DFT results

[r2SCAN+rVV10] Ge(100)-(2×1):H,SH in which every dimer carries one SH and one H and every SH sits on the same side of the row, etch step (*Ge)2(*GeH)Ge(SH) + HCl(g) → (*Ge)2GeCl(SH) + *GeH2 (HCl breaking the Ge-Ge dimer bond), at a site where one Ge atom starts bonded to S at 2.26, Ge at 2.45, Ge at 2.46, Ge at 2.50 Å, 1.28 nm² cell (remark: not checked against measurements): ΔE_ads before reaction (negative if bound) = -0.32 eV, ΔE_rxn (separated reactants → product) = -0.41 eV
[optB88-vdW//rev-vdW-DF2] reaction MoH2Cp2* → MoH2(cyclo[CCHCHCHCH])(Cp)* + H* on Mo(110) (remark: the same calculation in rev-vdW-DF2 missed its lab check; an adsorbate's ring lies on the surface, and has nearly left its metal; it probably has a faster way to split): activation energy from the adsorbed reactant = 1.02 eV
[RPBE] dangling bond on a germanium atom with two Ge and one O nearest neighbors, in the vicinity of the Al₂O₃/Ge(001) interface, 0.3 Å into the Ge from interface 2, the lower (001) face of Ge against Al2O3, total charge 0, reaction: Ge-H + H2O → Ge-OH + H2 (remark: one path at one site in one model; not checked against measurements): activation energy of the forward reaction = 1.63 eV, reverse barrier = 0.66 eV, EFS − EIS = 0.97 eV
[r2SCAN] 3C-SiC (space group F-43m), Te on Si's site next to a vacancy of Si, in the lowest form on its migration path (remark: depends on the cell's size; not checked against measurements): lowest eigenvalue of the elastic dipole tensor in charge state 0 (positive for lattice expansion) = -28.0 eV, intermediate eigenvalue of the elastic dipole tensor in charge state 0 (positive for lattice expansion) = 7.1 eV, maximum eigenvalue of the elastic dipole tensor Pij for q = 0 (positive = expansive) = 13.5 eV
[ωB97X-D3(BJ)] gas-phase ligand exchange TiCpCl3 + Zn(C2H5)2 → Ti(C2H5)CpCl2 + Zn(C2H5)Cl: new Zn–Cl bond length in the second product = 2.11 Å, Mayer bond order of the new Zn-Cl bond in the second product = 1.02, charge on the zinc centre in the second product by Hirshfeld partitioning = 0.50 e
[HSE06] monoclinic Ga₂O₃, substitutional tungsten impurity at the gallium site, charge +1, spin 1, on the Ga site with 6 O at a mean 2.00 Å, about C1 symmetry, nucleus: Ga with 6 O at 1.91 to 2.14 Å, 3.16 Å from the atom with the most spin (remark: the isotropic part lacks core polarization): gallium-69 hyperfine parameter along the principal axis of weakest coupling = 71.4 MHz, middle principal value of A(⁶⁹Ga) by magnitude = 71.7 MHz, principal value of A(⁶⁹Ga) with the greatest magnitude = 75.5 MHz
[rev-vdW-DF2] (101) surface of α-cristobalite SiO₂ with 4.9 Q³ silanols/nm², band of the symmetric C-H stretch of CH3 bonded to Si (2 modes per cell) at the reacting site after the step O-H* + SiMe3(NC4H8) → O-SiMe2(NC4H8)* + CH4, 1.6 nm² cell (remark: the product may have lower forms): average interatomic distance in the bonds that stretch = 1.103 Å
[HISS] interstitial H near the interface of HfO2 on GaN(0001), 1.3 Å into the amorphous HfO2 from interface 1, the Ga face, (0001), of GaN against HfO2, bonded to 1 O at charge +1, bonded to 2 Hf at charge -1 (remark: one site in one model; includes a wider rearrangement of the stack; the H stays a proton, with its electrons on the stack's own atoms; not converged with the cell's size; the same calculation in HSE06 missed its lab check): Hubbard U of the defect level, U_eff, with q = 0 as the middle charge state = -2.38 eV
[r2SCAN on r2SCAN+rVV10 geometries] bare (100) face of TiN, surface Ti atom (bonded to 5 N, and to Si of the adsorbate; 0.1 Å below the adsorbate-free surface's top heavy atom) beside reacted SiI4 (split into I3Si (on Ti) and I (on Ti)), coverage 0.86 per nm² (remark: other products may be lower): ground-state Bader charge of Ti = 1.79 e, Bader charge on core-ionised Ti, counting the hole's positive charge = 1.40 e
[RPBE on r2SCAN geometries] NiSi₂ (space group Fm3̄m), interstitial sodium (remark: not checked against measurements): Na defect formation energy (reference: elemental bulk Na) = 3.19 eV
[r2SCAN with HSE06 band edges] C-type Sc₂O₃, interstitial potassium, with the pure elements as reservoirs (remark: a lower state may be missing; not checked against measurements): formation energy (EF = Eg/2) = 3.61 eV, energetically most favorable charge state, Fermi level halfway between VBM and CBM = 1 e
[r2SCAN+rVV10] graphene with an adsorbed W_3 cluster, lowest form found, unreacted with the surface (remark: this method missed its lab check): per-atom dissociation energy of the supported cluster into isolated adatoms = 2.76 eV, energy cost of splitting off one atom as an isolated adatom = 4.52 eV, formation energy per metal atom (reference: bulk metal) = 5.00 eV, cluster binding energy per atom with respect to atoms in vacuum (> 0 if bound) = 3.35 eV
[HSE06 + one-dimensional multiphonon theory] GaN, scandium-fluorine pair (Sc_Ga–F_N), net spin 0 μB at charge +2 and 1 μB at charge +1 (remark: one charge is never the lowest (negative U); one vibration describes it poorly; such values missed their lab check badly, and real capture can be far faster): hole trapping cross-section at room temperature, direct multiphonon mechanism, trap charge +1 before capture = 3.4e-22 cm², hole trapping cross-section at 150 K, direct multiphonon mechanism, trap charge +1 before capture = 6e-24 cm², hole trapping cross-section at 450 K, direct multiphonon mechanism, trap charge +1 before capture = 5.4e-21 cm², hole capture coefficient Cp at room temperature by direct multiphonon capture, initial charge state +1 = 3.5e-15 cm³/s, activation energy of the hole capture cross section near 300 K for charge state +1 = 0.17 eV
[r2SCAN+rVV10//rev-vdW-DF2] CH₃CCH on the Al/Cu-terminated η2-CuAl(001) surface, with a the longest and b the shortest cell axis (remark: the same calculation in rev-vdW-DF2 missed its lab check): adsorption energy (negative values indicate binding) = -1.94 eV, ΔE_form (ref. CH₄(g) and H₂(g)) = 3.37 eV
[r2SCAN] amorphous InGaZnO₄, O atom (bonded to 1 In, 1 Ga and 2 Zn; 2.69 Å from the defect) at an O vacancy with one H 2.3 Å away (charge -1; as H on metal; the missing O was bonded to 1 In and 2 Ga; the metals nearest to the vacant site are Ga at 1.5 Å, Zn at 1.6 Å, Zn at 2.3 Å, Ga at 2.5 Å and Ga at 3.0 Å) (remark: not checked against measurements; a learned potential made the glass; metals trap two of the electrons, and in HSE06 such forms are almost never as stable as charge +1; without the cell's charged background, about 0.2 eV higher per unit of positive charge; with the core hole its sign may differ): initial-state O 1s binding energy relative to the average for oxygen in the defect-free film = 0.50 eV, change in the atom's initial-state O 1s binding energy on introducing the defect = 0.12 eV
[r2SCAN] amorphous multicomponent oxide with In, Ga and Zn cations in a mole ratio of 1:4:1, Zn atom (bonded to 5 O at 2.02 to 2.16 Å), defect-free, quenched sample 7 (remark: such values missed their lab check; a learned potential made the glass): C_Q(⁶⁷Zn) = 21.9 MHz, EFG asymmetry parameter η = 0.26
[r2SCAN] a-InZnO (In:Zn = 2:1), O atom (bonded to 3 In at 2.09 to 2.12 Å), defect-free, quenched sample 6 (remark: such values missed their lab check; a learned potential made the glass): ¹⁷O C_Q = 4.90 MHz, EFG asymmetry parameter η = 0.57
[rev-vdW-DF2//r2SCAN+rVV10] hydroxylated bixbyite In₂O₃(111) surface with a bridging OH density of 3.4 nm⁻², reaction O-H* + In(EtCp) → O-In* + EtCpH (first ligand exchange), 1.78 nm² cell (remark: r2SCAN+rVV10 missed its lab check on barriers; a higher saddle may lie on the way): activation barrier relative to the adsorbed state = 1.53 eV, apparent barrier referenced to separated reactants = -0.23 eV, Ea,rev (from adsorbed products) = 0.14 eV, energetic span of the reaction path, desorption included (largest rise from any state to a later one) = 1.93 eV
[HSE06//r2SCAN+rVV10] initially unpassivated, dimerized silicon (100) in the buckled p(2×2) structure, after adsorbing 5.1 iodine atoms per nm², removal of one surface atom as SiI4(g), 1.18 nm² cell (remark: not checked against measurements; an upper bound): E_removal (easiest site found, any ligands from the surface) = 5.78 eV
[r2SCAN] nickel diffusing along a symmetric Σ3 (112)[11̄0] tilt boundary in FCC aluminum (remark: this method missed its lab check; may depend on the cell's width): migration energy of the Ni interstitial or interstitialcy along [111̄] = 1.59 eV
[HSE06] monoclinic HfO₂ (space group P2₁/c), hydrogen-yttrium pair (Hᵢ–Y_Hf), charge +1, spin 1/2, about C1 symmetry, nucleus: O with 3 Hf at 2.04 to 2.16 Å, 2.71 Å from the atom with the most spin: p-projected spin magnetization within the atom's PAW sphere = 0.066 electrons
[HSE06] Si2CN4 (space group Aea2), Sn on C's site: emission FWHM at room temperature for electron capture in charge state 0 = 0.79 eV
[HSE06 on r2SCAN geometries] cubic BN (F-43m) containing 5.3×10²¹ cm⁻³ substitutional S on N sites (6.25% site fraction), periodic array of neutral dopants, at the undoped r2SCAN lattice, no spin-orbit coupling (remark: not checked against measurements; the Fermi level is uncertain): EF − E_CBM = 1.100 eV
[r2SCAN] rhombohedral perovskite AlLaO₃, substitutional nitrogen impurity at the oxygen site: closest nitrogen–oxygen distance, charge state +3 = 1.46 Å, nitrogen displacement from the lattice site in the +3 charge state = 1.36 Å, closest nitrogen–aluminum distance, charge state +1 = 1.97 Å, nitrogen displacement from the lattice site in the +1 charge state = 0.06 Å, closest nitrogen–aluminum distance, charge state 0 = 1.94 Å, nitrogen displacement from the lattice site in the 0 charge state = 0.01 Å